Calculated properties

In8As7Sb (R3), neutral In monovacancy (site 4 of 4), 32-atom cell | DFT (PBEsol) | calculated energy gap between occupied and unoccupied states 0.000 eV
In4NP2As (P1), Ru replacing In (site 3 of 4), 1 in 16 | DFT (PBEsol) | calculated energy gap between occupied and unoccupied states 0.000 eV
wadsleyite (Mg2SiO4) (Imma), Sb substituting for Si, 1 in 4 | M08-SO | calculated energy gap between occupied and unoccupied states 4.213 eV | cell spin magnetic moment 1 Bohr magnetons | maximum local spin moment 0.389 Bohr magnetons
GaIn5As3Sb3 (Cm) | HSE06 hybrid DFT | calculated energy gap between occupied and unoccupied states 0.115 eV
Ga2In2PSb3 (Amm2) | SCAN | calculated energy gap between occupied and unoccupied states 0.000 eV
Ga6P3As2Sb (Pmm2), neutral P monovacancy (site 3 of 3), 24-atom cell | DFT (PBEsol) | calculated energy gap between occupied and unoccupied states 0.000 eV
LiOsF6 (R-3) | HSE06 hybrid DFT | calculated energy gap between occupied and unoccupied states 3.548 eV | maximum local spin moment 1.725 Bohr magnetons
Ti3Li2O7 (P21/m), In replacing Ti (site 3 of 3), 1 in 12 | DD-r2SCANH | calculated energy gap between occupied and unoccupied states 3.165 eV | cell spin magnetic moment 1 Bohr magnetons | maximum local spin moment 0.806 Bohr magnetons
SnPb3SeTe3 (R3m), Sb replacing Te (site 1 of 3), 1 in 12 | HSE06 hybrid DFT | calculated energy gap between occupied and unoccupied states 0.000 eV
Cd2RbCsP2 (P-3m1), C replacing P, 1 in 8 | DFT-LDA | calculated energy gap between occupied and unoccupied states 0.000 eV
TiHf4S4Se6 (P3m1), neutral Hf monovacancy (site 4 of 4), 45-atom cell | DFT-LDA | calculated energy gap between occupied and unoccupied states 0.000 eV
Sr4GeTeI2 (P2/m) | DFT (PBEsol) | calculated energy gap between occupied and unoccupied states 0.017 eV
Hf2PbSrO6 (Amm2), Au replacing Pb, 1 in 4 | r2SCAN meta-GGA | calculated energy gap between occupied and unoccupied states 0.901 eV
Sn7Fe3 (Im-3m), neutral B in an interstitial position, 40-atom cell | HSE06 hybrid DFT | calculated energy gap between occupied and unoccupied states 0.000 eV
Cd4RbP2As (R-3m), Se replacing P, 25% Se | SG4 | calculated energy gap between occupied and unoccupied states 0.000 eV
MnInF3 (P-1), Bi replacing Mn, 1 in 6 | HSE06 hybrid DFT (remark: not the ground state; doubtful: the run may have ended in a false, metastable or unconverged electronic or spin state) | calculated energy gap between occupied and unoccupied states 0.367 eV | cell spin magnetic moment 26 Bohr magnetons
galena (PbS) (Fm-3m), Rh substituting for Pb, 1 in 16 | DFT (PBEsol) | calculated energy gap between occupied and unoccupied states 0.000 eV
Pd2Te3Se (P21) | rev-vdW-DF2 | calculated energy gap between occupied and unoccupied states 0.000 eV
BaO6Cl2 (Fdd2), S replacing Cl, 1 in 8 | B3PW91 | calculated energy gap between occupied and unoccupied states 3.427 eV | cell spin magnetic moment 1 Bohr magnetons | maximum local spin moment 0.233 Bohr magnetons
huntite-type Al3ErB4O12 | TASK (remark: doubtful) | calculated energy gap between occupied and unoccupied states 1.983 eV
Mo2S3Se (R3m), As replacing Se (site 1 of 2), 1 in 6 | r2SCAN meta-GGA | calculated energy gap between occupied and unoccupied states 0.000 eV
BiAgLi2Cl6 (R3), Si replacing Bi, 1 in 4 | HISS | calculated energy gap between occupied and unoccupied states 2.356 eV | cell spin magnetic moment 1 Bohr magnetons | maximum local spin moment 0.345 Bohr magnetons
Sr3Sn12P2Se13 (P1), close pair | r2SCAN meta-GGA | calculated energy gap between occupied and unoccupied states 0.000 eV
Ge3Si (Pmm2), P replacing Ge (next to 4 Ge), 1 in 24 | GFN1-xTB (tight binding) | calculated energy gap between occupied and unoccupied states 0.000 eV